Computed values

Si(100)-(2×1) with the dangling bond of every dimer atom saturated by one H, reacted C2H4 (turned into C2H5 (with H from the slab, on Si)), coverage 0.85 × 10¹⁴ cm⁻² | r²SCAN on r²SCAN+rVV10 geometries (remark: other products may be lower) | adsorption-induced vacuum level shift ΔE_vac (relative to the surface without adsorbate) -0.21 eV
SiO2(101) (α-cristobalite, single SiOH: 4.9 nm⁻²), adsorbed product of the step O-SiMe3* + H2O2 → O-SiMe2(OMe)* + H2O (earlier: SiMe3(NMe2) binds at O-H and loses NMe2 as HNMe2), coverage 0.61 × 10¹⁴ cm⁻² | r²SCAN on r²SCAN+rVV10 geometries (remark: the product may have lower forms) | adsorption-induced vacuum level shift ΔE_vac (relative to the surface without adsorbate) -0.44 eV
a-Al2O3 functionalized with OH at 7.2 groups/nm², intact adsorbed trimethyl(pyrrolidino)silane, coverage 0.90 × 10¹⁴ cm⁻² | r²SCAN on r²SCAN+rVV10 geometries (remark: one small patch, and a learned potential made the glass; the surface is metastable, as it has a lower form; a bond of the surface opens) | adsorption-induced vacuum level shift ΔE_vac (relative to the surface without adsorbate) -0.97 eV
fluorinated monoclinic HfO2(-111) surface (18.3 F/nm²), intact adsorbed aniline, coverage 0.76 × 10¹⁴ cm⁻² | r²SCAN on r²SCAN+rVV10 geometries (remark: the surface is metastable, as it has a lower form; a bond of the surface opens) | adsorption-induced vacuum level shift ΔE_vac (relative to the surface without adsorbate) -0.94 eV
β-Si3N4 (0001) surface without adsorbates, reacted AlMe3 (split into Al (on N) and 3 × CH3 (on Si)), coverage 0.67 × 10¹⁴ cm⁻² | r²SCAN on r²SCAN+rVV10 geometries (remark: the surface is metastable, as it has a lower form; other products may be lower) | adsorption-induced vacuum level shift ΔE_vac (relative to the surface without adsorbate) -0.51 eV